Computed values

Formula  Symmetry  System  Functional  Remark  Result
Al8Mo3  C2/m  interstitial Al, cell with β = 101°  RPBE + defect scattering theory  not checked against measurements; only the initial slope, as a whole at.% may add far less; may not be converged with the cell's size; a host atom left its site as it relaxed; another form has nearly the same energy  average residual resistivity per at.% over crystal directions, dilute limit 18800 μΩ cm per at.%
tetragonal (P42/nmc) ZrO$_2$ with uncompensated O vacancies on 3.12% of the O sites  -  lattice-matched to the (001) plane of the polar phase at 0% biaxial strain, in its own lowest-energy orientation, Zr$_{32}$O$_{62}$ supercell  DFT-PBEsol  not checked against measurements  average high-frequency dielectric constant ε$_∞$ 6.10
rutile TiO2 with 1 C for Ti in 8 formula units  -  stress-free, space group Cm  r2SCAN+rVV10  not checked against measurements  effective number of nearest neighbors around C 3; maximum displacement d$_{max}$ of C from its ideal site 1.14 Å; maximum displacement d$_{max}$ of O from its ideal site 0.40 Å
isolated system of one neutral silver atom and one neutral gold atom  -  lowest electronic state found, positive when Au carries the partial positive charge  scalar-relativistic r2SCAN  -  μ(R = 0.4 Å) 0.72 D; μ(R = 0.45 Å) -0.83 D; μ(R = 0.5 Å) -1.38 D; μ(R = 0.6 Å) 1.49 D; μ(R = 0.7 Å) 0.76 D; μ(R = 0.8 Å) 0.91 D
gas-phase reaction SiH2Cl2 → SiCl2 + H2  -  -  transition-state theory on CCSD(T)//PBE0-D3(BJ)  not checked against measurements  log10 of the high-pressure-limit unimolecular rate constant k∞ in s⁻¹ at 200 °C -20.6; log10 of the high-pressure-limit unimolecular rate constant k∞ in s⁻¹ at 300 °C -14.6; log10 of the high-pressure-limit unimolecular rate constant k∞ in s⁻¹ at 400 °C -10.4
Hf$_5$Sn$_3$  P6$_3$/mcm, No. 193  relaxed using the r2SCAN functional  r2SCAN + spin-orbit coupling + Boltzmann transport with a constant mean free path  the same calculation in r2SCAN missed its lab check  initial slope dρ_H/dB of the ordinary Hall resistivity for B ∥ a at 295 K (negative if electron-like) -1.67 ×10⁻¹⁰ m³/C; ordinary Hall coefficient R$_0$ in the low-field limit (T = 295 K, H ∥ c, negative for electrons) 10.8 ×10⁻¹⁰ m³/C; orientationally averaged weak-field ordinary Hall coefficient at 295 K 2.48 ×10⁻¹⁰ m³/C
polar Pca2₁ ZrO$_2$ containing Mg on 3.12% of cation sites together with compensating O-site vacancies on 1.56% of O sites  -  film orientation (001), biaxial strain -2%, alloy model: one Zr$_{31}$MgO$_{63}$ SQS, domain state: single, tensor axes: 1 = long axis, 3 = P direction from the fluorite reference  DFT-r2SCAN  not checked against measurements; functionals disagree widely  effective thin-film piezoelectric coefficient d$_{33}$,f (substrate-clamped, along the surface normal) -1.30 pm/V
low-density amorphous structure of InGaZnO$_4$ at 4.75 grams per cubic centimetre  -  O atom (bonded to 3 In and 1 Zn; 3.77 Å from the defect) at interstitial H (charge -1; as H on metal; nearest metals In at 1.9 Å, In at 2.1 Å, In at 2.8 Å, In at 2.8 Å and Zn at 2.9 Å)  DFT-r2SCAN  such values missed their lab check; a learned potential made the glass; the structure isn't a minimum in HSE06; usually not the lowest form at this charge  ¹⁷O quadrupolar coupling constant C_Q 1.50 MHz; η (EFG) 0.18
cubic diamond (C)  -  H–vacancy defect pair (H$_{\mathrm{i}}$–V$_{\mathrm{C}}$), charge 0, spin 3/2, about C3v symmetry, nucleus: C with 4 C at 1.54 Å, 2.52 Å from the atom with the most spin, mean of 3 alike, the lower in isotropic coupling's size of 2 such  DFT-HSE06  a state with opposed spins is lower; not HSE06's ground state  A$_{iso}$(¹³C) 3.95 MHz; ¹³C anisotropic hyperfine parameter b (A∥ = a + 2b) -0.41 MHz; site spin magnetisation (Voronoi-cell integration) 0.014 electrons; integrated s spin density inside the atomic PAW sphere 0.002 electrons; p contribution to the site's PAW-sphere spin magnetisation 0.009 electrons
an intermediate of the gas-phase ligand exchange Rh(C2H4)2Cp + Al(CH3)3 → Rh(C2H4)2(CH3) + Al(CH3)2Cp  -  singlet, with both the old and the new bonds  PBE0-D3(BJ)//ωB97X-D3(BJ)  not checked against measurements  enthalpy minus the summed enthalpies of the isolated reactants, all at 298 K 28.6 kJ mol⁻¹
gas-phase ion-pair formation e⁻ + AlCl(NMe3) → AlCl⁻ + NMe3⁺ + e⁻  -  -  r2SCAN-D4//ωB97X-D3(BJ)  not checked against measurements  thermodynamic threshold energy at 0 K 7.81 eV
gaseous methoxo(methyl)bis(methylcyclopentadienyl)zirconium (Zr(MeCp)2Me(OMe))  -  Zr atom (bonded to O and 11 C), isolated gas-phase molecule  r2SCAN ΔSCF on r2SCAN+rVV10 geometries  its lab check passed, but lacked some of these elements; less sure for a transition metal in a compound  ΔBE(Zr 3d5/2) vs. gas-phase ZrCl$_4$ (reference Zr bonded to 4 Cl) -3.55 eV; Zr 3d5/2 CLS in the initial-state approximation, relative to Zr bonded to 4 Cl in an isolated ZrCl$_4$ molecule -2.95 eV; Zr 3d5/2 core-level shift minus its initial-state part, relative to Zr bonded to 4 Cl in gas-phase ZrCl$_4$ -0.60 eV
breakup of a free P(SiH$_3$) molecule into atomic phosphorus and SiH$_3$⁻ on electron capture  -  -  r2SCAN-D4//ωB97X-D3(BJ)  not checked against measurements  thermodynamic threshold energy at 0 K 1.35 eV
monoclinic HfO$_2$  P2$_1$/c, No. 14  vacancy–F defect pair (V$_{\mathrm{O}}$–F$_{\mathrm{O}}$), 3-fold Hf-coordinated O site (mean distance 2.08 Å) and 3-fold Hf-coordinated O site (mean distance 2.08 Å), total magnetic moment 0 μB for q = +3 and 1 μB for q = +2  DFT-r2SCAN  the pair isn't bound at some charges; such energies were too low in their lab check  vertical emission energy for radiative capture of an electron by the defect in charge state +3 0.66 eV; vertical photoionization energy for electron emission from charge state +2 3.12 eV
amorphous Al2O3 with 7.2 F per nm²  -  In atom (in C2H6In; bonded to 2 C, and to 2 F of the surface) of reacted InMe3 (split into C2H6In (on F) and CH3 (on Al)), coverage 0.90 per nm²  r2SCAN+rVV10  one small patch, and a learned potential made the glass; the surface is metastable, as it has a lower form; other products may be lower  length of the shortest indium–carbon bond 2.12 Å; In-C bond length (max) 2.13 Å; shortest In–F bond length to the surface 2.20 Å; In-F bond length to surface (max) 2.25 Å; vertical position with respect to the top non-H surface atom prior to adsorption 1.3 Å
Aurivillius-phase SrBi$_2$Ta$_2$O$_9$  Cmc2$_1$, No. 36  substitutional Cd impurity at the Bi site  DFT-HSE06  this charge state isn't settled  d$_{min}$(Cd–O), q = +1 2.19 Å; Δr(Cd) from the lattice site, q = +1 0.22 Å; d$_{min}$(Cd–O), q = -1 2.25 Å; Δr(Cd) from the lattice site, q = -1 0.14 Å